First-principles data

formula & system & method & remark & result \\
\hline
tetragonal P42/nmc Hf0.5Zr0.5O2 with Co substituting 3.12% of the cation sites and charge-compensating vacancies on 1.56% of the O sites & zero stress, one Zr16Hf15CoO63 special quasirandom structure (SQS) & r²SCAN+rVV10 & the cell is held, and may deform if free & mean Born effective charge of Co 2.30 e; mean Born effective charge of Hf 5.28 e; mean Born effective charge of Zr 5.39 e; mean Born effective charge of O -2.66 e \\
polar orthorhombic ZrO2 (space group 29) with cation-site Co at 9.38% and compensating O vacancies on 4.69% of the O sublattice & zero stress, one Zr29Co3O61 special quasirandom structure (SQS) & r²SCAN+rVV10 & - & mean Born effective charge of Co 2.25 e; mean Born effective charge of Zr 5.30 e; mean Born effective charge of O -2.63 e \\